First-principles data

Task: estimate the PBE+D3(BJ) result for TaMoS2Se2 in P-6m2 (-3% biaxial strain in the (0001) plane).
Answer: strain along the (0001) plane normal 0.956 %

Q: What does PBE give for InGaZnO4 in R3m (+1.5% biaxial strain in the (0001) plane)?
A: The strain along the (0001) plane normal is -1.425 %.

Q: What does r2SCAN give for TiTaNb2Co8 in R3m (+1.5% biaxial strain in the (0001) plane)?
A: The strain along the (0001) plane normal is -1.001 %.

Q: What does PBE+D3(BJ) give for W4Se7Te in P3m1 (-1.2% biaxial strain in the (0001) plane)?
A: The strain along the (0001) plane normal is 0.477 %.

Task: estimate the PBE+D3(BJ) result for MoSeTe in P-6m2 (+1.5% biaxial strain in the (0001) plane).
Answer: strain along the (0001) plane normal -0.641 %

Task: estimate the PBEsol result for LiAu2 in P-3m1 (+3.6% biaxial strain in the (0001) plane).
Answer: strain along the (0001) plane normal -2.445 %

Q: What does PBE give for Ge3C in P3m1 (+0.8% biaxial strain in the (0001) plane)?
A: The strain along the (0001) plane normal is -0.290 %.

Task: estimate the PBE+D3(BJ) result for CdCl2-type NiCl2 in R-3m (-1.5% biaxial strain in the (0001) plane).
Answer: strain along the (0001) plane normal 0.998 %

Task: estimate the r2SCAN+D3(BJ) result for Al8Te4Se3S in P3m1 (-2.4% biaxial strain in the (0001) plane).
Answer: strain along the (0001) plane normal 1.331 %

Q: What does PBEsol give for W2Mo3N5 in P-6m2 (-0.8% biaxial strain in the (0001) plane)?
A: The strain along the (0001) plane normal is 0.551 %.

Q: What does PBEsol give for LaLuO3 in P3m1 (-0.8% biaxial strain in the (0001) plane)?
A: The strain along the (0001) plane normal is 0.918 %.

Task: estimate the PBEsol result for In2SbBi in R3m (-0.8% biaxial strain in the (0001) plane).
Answer: strain along the (0001) plane normal 0.540 %

Task: estimate the PBE+D3(BJ) result for VMoS2Se2 in P-6m2 (+1.6% biaxial strain in the (0001) plane).
Answer: strain along the (0001) plane normal -0.612 %

Q: What does PBEsol give for MgZnO2 in R3m (+2.4% biaxial strain in the (0001) plane)?
A: The strain along the (0001) plane normal is -1.757 %.

Q: What does PBE+D3(BJ) give for Mo2SeTe3 in P3m1 (+1.5% biaxial strain in the (0001) plane)?
A: The strain along the (0001) plane normal is -0.676 %.

Task: estimate the PBE+D3(BJ) result for InGa3Te4 in P3m1 (+1% biaxial strain in the (0001) plane).
Answer: strain along the (0001) plane normal -0.732 %

Q: What does PBEsol give for InAlN2 in P3m1 (+4.5% biaxial strain in the (0001) plane)?
A: The strain along the (0001) plane normal is -3.308 %.

Task: estimate the PBE result for In2AlP2As in P3m1 (-3% biaxial strain in the (0001) plane).
Answer: strain along the (0001) plane normal 1.679 %

Q: What does PBE+D3(BJ) give for WSeTe in P63mc (-1.5% biaxial strain in the (0001) plane)?
A: The strain along the (0001) plane normal is 0.626 %.

Q: What does PBEsol give for AlCu in R-3m (-2% biaxial strain in the (0001) plane)?
A: The strain along the (0001) plane normal is 0.941 %.

Q: What does PBE give for wurtzite ZnO in P63mc (+0.75% biaxial strain in the (0001) plane)?
A: The strain along the (0001) plane normal is -0.705 %.

Task: estimate the PBE result for PbNb2O6 in R3 (-1% biaxial strain in the (0001) plane).
Answer: strain along the (0001) plane normal 0.168 %

Q: What does PBE give for In2Ga5As7 in R3m (+1% biaxial strain in the (0001) plane)?
A: The strain along the (0001) plane normal is -0.447 %.

Task: estimate the PBE+D3(BJ) result for WSSe in P-3m1 (-1% biaxial strain in the (0001) plane).
Answer: strain along the (0001) plane normal 0.362 %

Task: estimate the PBE+D3(BJ) result for BiVC2 in P63mc (-1.2% biaxial strain in the (0001) plane).
Answer: strain along the (0001) plane normal 0.876 %

Q: What does PBE give for SiSn in P3m1 (+3% biaxial strain in the (0001) plane)?
A: The strain along the (0001) plane normal is -1.529 %.

Task: estimate the r2SCAN result for In3Al3N5P in P3m1 (+2.4% biaxial strain in the (0001) plane).
Answer: strain along the (0001) plane normal -1.667 %

Task: estimate the r2SCAN result for NbWAl10 in P312 (+2% biaxial strain in the (0001) plane).
Answer: strain along the (0001) plane normal -0.953 %

Task: estimate the PBE+D3(BJ) result for NbW2MoS8 in P3m1 (-0.8% biaxial strain in the (0001) plane).
Answer: strain along the (0001) plane normal 0.219 %

Task: estimate the PBE result for SnGe5Si2 in R3m (-1.5% biaxial strain in the (0001) plane).
Answer: strain along the (0001) plane normal 0.670 %

Q: What does PBE+D3(BJ) give for Hf4ZrSe10 in P-3m1 (-1.2% biaxial strain in the (0001) plane)?
A: The strain along the (0001) plane normal is 0.443 %.

Task: estimate the PBEsol result for Pb5S3Te2 in R-3m (+0.8% biaxial strain in the (0001) plane).
Answer: strain along the (0001) plane normal -0.893 %